Mo in Im-3m, Re–vacancy pair moving on the Mo sublattice, path: the lowest for long-range travel / RPBE / activation energy for migration: 1.49 eV
Mo vacancy on Mo/Si-terminated A15 Mo3Si(211), most stable termination, unreconstructed / RPBE (remark: the same calculation in r2SCAN missed its lab check on pure metals' adatoms; a lower path may exist; this ideal face wouldn't be stable in equilibrium) / migration energy along [01-1]: 2.62 eV / E_a of diffusion ∥ [01-1], formation energy included, stoichiometric crystal at 300 °C: 3.12 eV